Simulation summary

With harmonic transition-state theory on r²SCAN+rVV10//rev-vdW-DF2, we obtain for the loss of one H atom from adsorbed HCOOH to the Mo(321) surface, leaving HCOO* and H*, at a N(CH3)2 precoverage of 3.6 per nm² (slab cell with a surface area of 1.11 nm²) (remark: the same calculation in rev-vdW-DF2 missed its lab check on clean surfaces' barriers) a log10 of the forward rate constant in s⁻¹ (200 °C) of 9.8, a log10 of the forward rate constant in s⁻¹ (300 °C) of 10.4, a log10 of the forward rate constant in s⁻¹ (400 °C) of 10.8 and a log10 of the backward rate constant in s⁻¹ (300 °C, per site at unit coverages) of -4.2. With harmonic transition-state theory on optB88-vdW//rev-vdW-DF2, we obtain for the reaction Ru(PhEt)(chd)* → Ru(PhEt)* + chd* on Ru(10-15) precovered with 5.9 CO per nm² (1.69 nm² cell, PhEt: ethylbenzene, chd: 1,3-cyclohexadiene) (remark: the same calculation in rev-vdW-DF2 missed its lab check on clean surfaces' barriers; a bond is so stretched that an adsorbate may be little more than its pieces; an adsorbate's ring lies on the surface, and has nearly left its metal; the barrier may be far too high, as the path may not begin at the reactant's lowest pose; the barrier may be far too high, as the top wasn't joined to the reactant; no saddle, as the path falls straight to the products; may be too fast, as any rise to the separated fragments isn't counted) a log10 of the forward rate constant in s⁻¹ (200 °C) of 7.7, a log10 of the forward rate constant in s⁻¹ (300 °C) of 8.7 and a log10 of the forward rate constant in s⁻¹ (400 °C) of 9.4.